Calculated properties

2H-tungsten disulphide, substitutional C impurity at the W site; DFT-HSE06 (remark: a charge may not be stable; a further charge may be stable); q_min (lowest stable charge state): -2 e
bare α-Al₂O₃(0001) treated so that O is replaced by 2 F (5.1 per nm²), recoil ejection of AlF from the surface, one trajectory at a recoil energy of 16.07 eV, collective outward-normal kick to AlF including bridging ligands, 2 Al-O, 2 Al-F and 1 F-Al surface bonds, Al 1.70 Å below the highest atom, 1.37 nm² cell, 0 K; r²SCAN molecular dynamics; emission angle θ with respect to the surface normal as the AlF₂ comes clear: 47 degrees; lateral center-of-mass kinetic energy of AlF₂ upon detachment from the surface: 0.65 eV; E_kin (rot. + vib.) of the outgoing AlF₂ as it escapes the surface: 1.06 eV; E_kin of the slab at the instant the ejected AlF₂ clears the surface: 2.32 eV; max atomic displacement (slab atoms, at the time of AlF₂ escape): 1.00 Å
exchange reaction Co(CH₂CHCH₂)(CO)₃(g) + AlI₃(g) → CoI(CO)₃(g) + Al(CH₂CHCH₂)I₂(g); PBE0-D3(BJ)//ωB97X-D3(BJ) (remark: not checked against measurements); 298 K enthalpy of the transition structure for elementary step 1 of 2 on the singlet PES relative to infinitely separated reactants: 8.4 kJ/mol
clean aluminum (111) surface, ordered monolayer of the phosphonic acid C4H11O3P (R-PO(OH)2 → RPO3* + H2, R = butyl), 4.15 molecules/nm², 2 per cell; rev-vdW-DF2; number of tail bonds in the gauche conformation: 0 per cell; mean number of adsorbate–substrate bonds: 3 per molecule; average distance from the adsorbate's O to the surface Al atoms it is bonded to: 1.86 Å
hydroxylated α-cristobalite SiO₂(101) (single silanols, 4.9 OH/nm²), reaction O-W(NtBu)2(NMe2)* + NH3 → O-W(NtBu)2(NH2)* + HNMe2 (co-reactant's ligand exchange; following O-H* + W(NtBu)2(NMe2)2 → O-W(NtBu)2(NMe2)* + HNMe2; the grafted W is bonded to one O of the surface), in-plane supercell area of 1.63 nm²; transition-state theory on rev-vdW-DF2//r²SCAN+rVV10 (remark: r2SCAN+rVV10 missed its lab check on barriers; a higher saddle may lie on the way; the products lie above the transition state); decadic logarithm of the rate of passage over the barrier (s⁻¹ per empty site) starting from gas at 1 Torr and 100 °C: -2.9; decadic logarithm of the rate of passage over the barrier (s⁻¹ per empty site) starting from gas at 1 Torr and 200 °C: -2.1; decadic logarithm of the rate of passage over the barrier (s⁻¹ per empty site) starting from gas at 1 Torr and 300 °C: -1.6; decadic logarithm of the rate of passage over the barrier (s⁻¹ per empty site) starting from gas at 1 Torr and 400 °C: -1.2; decadic logarithm of the unimolecular rate constant (s⁻¹) for reaction of the adsorbed complex at 100 °C: -1.0; decadic logarithm of the unimolecular rate constant (s⁻¹) for reaction of the adsorbed complex at 200 °C: 1.5
ditantalum carbide in P3̄m1, trigonal, substitutional K impurity at the Ta site; RPBE on r²SCAN geometries (remark: not checked against measurements); dissolution energy of K with elemental bulk K and Ta as reference states: 7.83 eV
hafnium zirconate in Pc, monoclinic, substitutional C impurity at the O site, O position, neighbour shell 2 Hf + 2 Zr averaging 2.19 Å, spin moment 1 μB at q = +3, 0 μB at q = +2; HISS (remark: it has rearranged away from the named sites; such values missed their lab check); emission FWHM at 0 K for electron capture in charge state +3: 0.52 eV
zinc-blende GaSb in F-43m, vacancy of Sb next to interstitial H, in its lowest form at each charge; DD-r²SCAN (remark: not checked against measurements); lowest eigenvalue of the elastic dipole tensor in charge state +2, with the Fermi level at the VBM (positive for lattice expansion): 5.3 eV; second-largest principal value of the elastic dipole tensor Pij at q = +2 with the Fermi level at the valence band edge (positive sign for expansion): 6.2 eV; highest elastic dipole principal value for the defect with charge +2, Fermi level at the top of the valence band (expansion positive): 6.2 eV
clean Ge(111)-2×2 with adatoms, reaction H2Se(g) → SeH* + H* (dissociative adsorption; SeH goes to the Ge adatom and H to the Ge rest atom) at an adatom and the nearest rest atom (bare Ge and bare Ge), 1.66 nm² cell; rev-vdW-DF2//r²SCAN+rVV10 (remark: not checked against measurements); adsorption energy before reaction, E(adsorbed) − E(separated): -0.31 eV; E(product) − E(separated reactants): -1.04 eV
amorphous As2Se3, reaction Se-Se + H2O → Se-OH + H-Se of one molecule with one Se-Se bond, at one 2.36 Å bond picked for a low product, with the attacked Se bonded to 1 Se and 1 As, and the leaving Se to 1 Se and 1 As at an angle of 108° to the bond, before the molecule comes; r²SCAN+rVV10 (remark: a learned potential made the glass); net charge on the attacked Se by Bader partitioning: -0.19 e; AIM charge on the departing selenium atom: -0.17 e
a-HfO₂, one triplet O2 molecule, energetically preferred site in one glass model, centered 2.08 Å from the nearest atom of the unperturbed network, closest approach O–O at 2.29 Å, guest at rest; r²SCAN+rVV10 (remark: a learned potential made the glass; bonds of the glass change; the search can miss sites where the gas takes an electron or reacts; the gas is partly an ion, which semilocal DFT favours); highest harmonic frequency of the guest (host atoms fixed): 1370 cm-1; harmonic wavenumber ν̃ of the 2nd highest guest mode in a rigid glass matrix: 350 cm-1; 3rd highest harmonic frequency of the guest (host atoms fixed): 290 cm-1; 4th highest harmonic frequency of the guest (host atoms fixed): 230 cm-1; 5th highest harmonic frequency of the guest (host atoms fixed): 220 cm-1; 6th highest harmonic frequency of the guest (host atoms fixed): 150 cm-1
one Au adatom on Si(111):Cl (one Cl on each surface Si); HSE06//r²SCAN+rVV10 (remark: the same calculation in r2SCAN+rVV10 missed its lab check on barriers; the adatom is metastable, as it's lower once it enters or rearranges the surface; may depend on the cell and k-mesh); activation energy for adatom hopping along the easiest direction: 0.127 eV
InAl₃As₄ in P4̄3m, cubic, substitutional W impurity at the In site, ordered phase of the alloy; DFT-r2SCAN (remark: this charge state isn't settled); shortest W–As bond length, q = 0: 2.51 Å; W displacement from the ideal lattice site, charge state 0: 0.07 Å; shortest W–As bond length, q = -1: 2.46 Å; W displacement from the ideal lattice site, charge state -1: 0.00 Å
In-Ga-O in the amorphous phase (In:Ga at. ratio 1:5), O atom (of a hydroxyl; neighbours Ga at 1.87 Å (which has 4 O), Ga at 1.99 Å (5 O); H at 0.969 Å; 0.97 Å from the defect) at interstitial H (charge +1; as a hydroxyl; nearest metals Ga at 2.4 Å, Ga at 2.5 Å, Ga at 2.6 Å, Ga at 3.0 Å and Ga at 3.4 Å), broadening width 1 eV, energies corrected to reproduce the experimental peak in ZnO; r²SCAN with half a core hole (remark: such values missed their lab check; a learned potential made the glass); leading-edge position of the O K-edge XAS at σ_abs = 0.25 Mb: 534.47 eV; center of gravity of the O K-edge absorption from 528 to 548 eV: 540.67 eV; position of the 1st of 3 absorption peaks at the O K edge: 537.1 eV; absorption peak position E_peak at the O K edge (peak 2 of 3): 541.0 eV; position of the 3rd of 3 oxygen K-edge X-ray absorption peaks: 543.3 eV
4H-SiC(0001̄) with single-bilayer steps and hydrogen passivation everywhere but the reaction site, reaction SiH2Cl* + H* → SiH2* + HCl(g) (elimination from an adsorbed fragment; the group's Cl leaves with the other site's H, and its Si atom bonds to that site) at an atom of a step's edge and a top atom bonded to it (Si-SiH2Cl and C-H), A = 2.62 nm² per surface cell; RPBE//r²SCAN+rVV10 (remark: not checked against measurements); reaction energy to the separated products: 2.53 eV; energy change of reaction up to the adsorbed products: 2.58 eV; desorption energy of the gas-phase product: -0.05 eV
amorphous mixed oxide of indium, gallium and zinc in the atomic proportions 1:3:6, O atom (bonded to 1 In and 2 Zn; 2.88 Å from the defect) at an O vacancy holding two H (charge +2; as one H on metal and a hydroxyl; the missing O was bonded to 4 Zn; nearest metals Zn at 1.8 Å, Zn at 2.1 Å, Zn at 2.7 Å, Zn at 2.9 Å and Ga at 3.5 Å); DFT-r2SCAN (remark: not checked against measurements; a learned potential made the glass; without the cell's charged background, about 0.2 eV higher per unit of positive charge; with the core hole its sign may differ); O 1s binding energy shift without final-state effects, relative to the O average in the defect-free film: -0.59 eV; change in the atom's initial-state O 1s binding energy on introducing the defect: 0.06 eV
diffusion of the interstitial O along the coincidence interface of tetragonal WSi2(110) with Si-terminated 3C-SiC(111), 4:9 supercell match, relative rotation 0.2°, with the strain (-1.7% and -2.5%) applied to SiC; DFT-PBEsol (remark: the same calculation in r2SCAN missed its lab check; an idealized interface); segregation energy of the defect from the WSi₂ lattice interior (negative = trapped at the boundary): -4.14 eV
reaction of Sn(CH₃)₄ with HI to form Sn(CH₃)₃I and CH₄ in the gas phase; PBE0-D3(BJ)//ωB97X-D3(BJ) (remark: the same calculation in ωB97M-V missed its lab check on activation energies); activation enthalpy at 298 K relative to the separated reactants on the singlet surface: 60.8 kJ/mol
amorphous mixed oxide of indium, gallium and zinc in the atomic proportions 1:2:1, In atom (neighbours O at 2.11, 2.14, 2.14, 2.14 and 2.34 Å; nearest metal Ga at 3.12 Å), pristine, quenched model 6; HSE06 ΔSCF on r²SCAN geometries (remark: not checked against measurements; a learned potential made the glass); In 3d XPS binding energy shift vs. the mean over In atoms in the defect-free film: 0.22 eV
gaseous W(CO)5(NMe3), name: pentacarbonyl(trimethylamine)tungsten; binary-encounter-Bethe (BEB) theory on Hartree-Fock orbitals with an ωB97M-V threshold (remark: not checked against measurements; its ionization threshold is unsure); total ionisation cross section σ_ion for 50 eV electrons: 25.7 Å²; total ionisation cross section σ_ion for 70 eV electrons: 28.1 Å²; total ionisation cross section σ_ion for 100 eV electrons: 28.2 Å²; total ionisation cross section σ_ion for 200 eV electrons: 23.4 Å²; total ionisation cross section σ_ion for 500 eV electrons: 14.3 Å²; total ionisation cross section σ_ion for 1000 eV electrons: 8.78 Å²
WOCl4 adsorbed on bare monoclinic ZrO2(-111), coverage 0.75 per nm², intact; r²SCAN+rVV10 (remark: partly dissociated, with a bond stretched by over 18%); Q_Bader(adsorbate), net: -0.32 e; vacuum level shift ΔE_vac due to adsorption: 0.90 eV
amorphous mixed oxide of indium, gallium and zinc in the atomic proportions 4:2:3, O atom (bonded to 1 In, 1 Ga and 1 Zn; 3.92 Å from the defect) at an O vacancy holding two H (charge 0; as two H on metals; the missing O was bonded to 1 In, 1 Ga and 2 Zn; nearest metals Ga at 1.6 Å, Zn at 1.9 Å, In at 2.5 Å, Zn at 2.7 Å and Zn at 3.4 Å); DFT-r2SCAN (remark: such values missed their lab check; a learned potential made the glass); ¹⁷O quadrupole coupling constant (C_Q): -4.59 MHz; η (EFG): 0.70
hafnium orthosilicate in I4₁/amd, tetragonal, substitutional Co impurity at the Hf site, N↑ − N↓ equivalent to 6 μB at q = +1 and 5 μB at q = 0; DD-r²SCAN (remark: the same atoms are lower as another defect; the spin is unsure); donor level (+/0) above Ev: 1.13 eV; donor level (+/0) below Ec: 7.45 eV
reaction Al(EtCp)(CH3)2* → Al(CH3)2* + (EtCp)* on Al-terminated Ni2Al3(10-11); harmonic transition-state theory on RPBE//rev-vdW-DF2 (remark: an adsorbate's ring lies on the surface, and has nearly left its metal); log10(kf/s⁻¹) at 200 °C: 7.9; log10(kf/s⁻¹) at 300 °C: 8.6; log10(kf/s⁻¹) at 400 °C: 9.0
gaseous Ti(NMe2)3(SMe), name: tris(dimethylamido)(methanethiolato)titanium; binary-encounter-Bethe (BEB) theory on Hartree-Fock orbitals with an ωB97M-V threshold (remark: not checked against measurements); total ionisation cross section σ_ion for 8 eV electrons: 0.0651 Å²; total ionisation cross section σ_ion for 10 eV electrons: 0.779 Å²; total ionisation cross section σ_ion for 12 eV electrons: 2.35 Å²; total ionisation cross section σ_ion for 15 eV electrons: 5.24 Å²; total ionisation cross section σ_ion for 20 eV electrons: 12.1 Å²; total ionisation cross section σ_ion for 30 eV electrons: 22.5 Å²
gaseous [AlI3]2, name: aluminium triiodide dimer; CCSD(T)//ωB97X-D3(BJ); vertical ionization energy: 9.23 eV
a Si dangling bond (backed by three Si) with added Cl near the interface of Al2O3 on Si(001), 0.6 Å into the Si from interface 2, the lower (001) face of Si against Al2O3; HISS (remark: one site in one model; the site was built around H, so may be tight; a lower structure may be missing; not checked against measurements); dissociation energy for release of a free Cl atom, defect charge q = 0 in both initial and final states: 4.08 eV; dissociation energy to release a free Cl atom with the Fermi level at the VBM of Si (positive if bound): 3.96 eV; energy required to remove Cl as a free atom with EF at the center of the Si bandgap: 4.08 eV; E_bind (isolated Cl atom reference, EF = E_CBM(Si), > 0 if bound): 3.78 eV
amorphous Ga-Zn oxide (Ga:Zn = 1:2), O atom (bonded to 2 Ga and 2 Zn; 3.64 Å from the defect) at interstitial H (charge -1; as a hydroxyl; nearest metals Zn at 2.4 Å, Zn at 2.5 Å, Zn at 2.6 Å, Zn at 2.6 Å and Ga at 3.2 Å); DFT-r2SCAN (remark: not checked against measurements; a learned potential made the glass; metals trap two of the electrons, and in HSE06 such forms are almost never as stable as charge +1; includes a lasting rearrangement of the glass; without the cell's charged background, about 0.2 eV higher per unit of positive charge; with the core hole its sign may differ); O 1s binding energy shift without final-state effects, relative to the O average in the defect-free film: -0.20 eV; change in the atom's initial-state O 1s binding energy on introducing the defect: -0.56 eV
GaN(10-10), with one NH2 on each top Ga and one H on each top N, N atom (in H3N2; bonded to H and N, and to Ga of the surface; accepting an H bond from N) of the adsorbed product of the step NH2* + N2H4 → NHNH2* + NH3, coverage 1.01 per nm²; HSE06 ΔSCF on r²SCAN+rVV10 geometries (remark: not checked against measurements; the product may have lower forms); N 1s binding energy minus that of N bonded to 2 H and N in gaseous N₂H₄: -3.16 eV
β-Ga2O3 in C2/m, In on Ga's site next to interstitial Ga, in its lowest form at each charge; DFT-HSE06 (remark: not checked against measurements); CTL (+3/+1) referenced to the valence band edge, cell volume changed hydrostatically by -1.5%: 3.621 eV; CTL (+3/+1) referenced to the valence band edge, cell volume changed hydrostatically by +1.5%: 3.453 eV; ε(+3/+1) − E_VBM at -2% biaxial (001) strain: 3.747 eV; ε(+3/+1) − E_VBM at +2% biaxial (001) strain: 3.280 eV; (+3/+1) charge transition level above the VBM at -1% strain under uniaxial stress along [100]: 3.561 eV; (+3/+1) charge transition level above the VBM at +1% strain under uniaxial stress along [100]: 3.515 eV
In-Ga-O in the amorphous phase (In:Ga at. ratio 1:2), H atom (neighbours Ga at 1.56 Å (which has 4 O); nearest O at 2.62 and 2.63 Å; H at 2.29 Å) at an O vacancy holding two H (charge 0; as two H on metals; the missing O was bonded to 3 Ga; nearest metals Ga at 1.9 Å, Ga at 2.3 Å, Ga at 2.4 Å, Ga at 2.9 Å and Ga at 3.0 Å); DFT-r2SCAN (remark: such values missed their lab check, which had only other elements; a learned potential made the glass); ²H C_Q: 0.078 MHz; η (EFG): 0.08
a shorted capacitor of wurtzite Al0.67Sc0.33N (0001) between W(110) electrodes, 8 cation planes thick, ordered alloy with zigzag chains of the rarer cation, bcc W strained to fit the film, abrupt single-domain model, with 1/3 N added for each outermost cation at its top interface, polarized away from the top interface; TASK on r²SCAN+rVV10 geometries (remark: not checked against measurements); normal component of the electric field within the film (negative if directed against the polarisation): 1.3 MV/cm